{"compound": "PaOSCl", "space_group": "R3m, rhombohedral", "method": "r2SCAN+rVV10", "computed smallest valence-to-conduction band separation at the same k-point [eV]": 2.08, "computed fundamental gap including spin–orbit effects [eV]": 1.67}
{"compound": "Pd₂InO₄", "space_group": "I4₁/a, tetragonal", "method": "DFT (r2SCAN)", "ρλ along the worst axis [×10⁻¹⁶ Ω m²]": 628}
{"compound": "TaRuB", "space_group": "Pmma, orthorhombic", "method": "DFT (r2SCAN)", "imaginary part of the interband dielectric function at 0.5 eV": 42, "imaginary part of the interband dielectric function at 0.75 eV": 27, "imaginary part of the interband dielectric function at 1 eV": 21, "imaginary part of the interband dielectric function at 1.25 eV": 19, "imaginary part of the interband dielectric function at 1.5 eV": 24, "imaginary part of the interband dielectric function at 2 eV": 27}
{"compound": "Pt₁₂Ga₃Sb", "space_group": "P4/mmm, tetragonal", "system": "Sb-121 Mossbauer data", "method": "DFT (r2SCAN)", "isomer shift at Sb nuclei (InSb standard) [mm/s]": 0.32, "electric quadrupole interaction parameter eQV_zz for antimony [mm/s]": -2.16, "Vzz at the Sb nucleus [×10²¹ V/m²]": 4.92, "Sb-site field-gradient asymmetry parameter": 0.00}
{"compound": "YZrFe₄Si₄", "space_group": "P4/mmm, tetragonal", "method": "DFT (r2SCAN)", "ε′(633 nm)": -0.04, "imaginary dielectric function ε2(633 nm)": 17}
{"compound": "PrHI2", "space_group": "R3m", "method": "r2SCAN+rVV10 shifted to the HSE06 gap", "ordinary refractive index at 589 nm": 2.42, "refractive index n in the crystallographic c direction at λ = 589 nm": 2.38}
{"compound": "RbTlCaBr₄", "space_group": "I4mm, tetragonal", "method": "r2SCAN+rVV10 shifted to the HSE06 gap", "ordinary refractive index at 589 nm": 1.82, "refractive index n in the crystallographic c direction at λ = 589 nm": 1.87}
{"compound": "Y3In3ZrSe8", "space_group": "R-3m", "method": "r2SCAN+rVV10 shifted to the HSE06 gap", "ordinary refractive index at 589 nm": 3.27, "refractive index n in the crystallographic c direction at λ = 589 nm": 3.83}
{"compound": "Ti₄WIr₃", "space_group": "I4/mmm, tetragonal", "method": "DFT (r2SCAN)", "ε′(633 nm)": 18, "imaginary dielectric function ε2(633 nm)": 46}
{"compound": "Sr₂Au₃Ga₄Sb", "space_group": "P4̄m2, tetragonal", "method": "DFT (r2SCAN)", "ε′(633 nm)": -5.8, "imaginary dielectric function ε2(633 nm)": 17}
{"compound": "Ta₆GaAl", "space_group": "R3̄, rhombohedral", "method": "DFT (r2SCAN)", "size of the Ga NMR quadrupolar coupling CQ [MHz]": 3.17, "Ga NQR frequency ν_NQR (highest line) [MHz]": 1.59, "Vzz at the Al nucleus [×10²¹ V/m²]": 0.56, "Al-site field-gradient asymmetry parameter": 0.00, "size of the Al NMR quadrupolar coupling CQ [MHz]": 1.98, "Al NQR frequency ν_NQR (highest line) [MHz]": 0.595}
{"compound": "BaHfF6", "space_group": "Fm-3m", "method": "DFT (r2SCAN)", "energy separation ΔE to the next valence band [eV]": 0.00}
{"compound": "Sc₄RuRh₃", "space_group": "Pmmm, orthorhombic", "method": "DFT (r2SCAN)", "lightness (L*)": 72, "CIE 1976 a* coordinate": 9, "yellowness (b*)": 12, "CIELAB chroma C*": 15}
{"compound": "Rb₂KWF₆", "space_group": "Fm3̄m, cubic", "method": "hybrid DFT (HSE06)", "computed energy band gap [eV]": 2.57}
{"compound": "Hf₂Pd₃Au₃", "space_group": "R32, rhombohedral", "method": "DFT (r2SCAN)", "imaginary part of the interband dielectric function at 3 eV": 15, "imaginary part of the interband dielectric function at 5 eV": 12}
{"compound": "lanthanum indium oxide", "space_group": "P6₃cm, hexagonal", "method": "DFT (r2SCAN)", "La 5d PDOS per atom integrated over occupied states": 1.1, "normalized first moment of the occupied La 5d projected density of states about the VBM [eV]": -1.79, "La 4f PDOS per atom integrated over occupied states": 0.2, "normalized first moment of the occupied La 4f projected density of states about the VBM [eV]": -0.84, "In 5s PDOS per atom integrated over occupied states": 0.6, "normalized first moment of the occupied In 5s projected density of states about the VBM [eV]": -4.18}